Calculated properties

[r²SCAN+rVV10] ScBN2 (P-3m1): atomic volume = 10 Å3/atom
[GGA-PBEsol] InGaSe2, sheet (remark: doubtful): E_vac − E_CBM = 4.2 eV
[GGA-PBE] InGaSb2 (P3m1): atomic volume = 34 Å3/atom
[SCAN] TiSiO4 (Pmn21): atomic volume = 9 Å3/atom